DFT results

When BCl3 adsorbed on W(110), with half a layer of O in threefold hollows (2×1) (coverage 0.88 per nm², intact) is calculated with rev-vdW-DF2 (remark: at best metastable, as a reacted form is lower in r2SCAN+rVV10), the closest bonding distance of adsorbate B to surface O is 1.45 Å.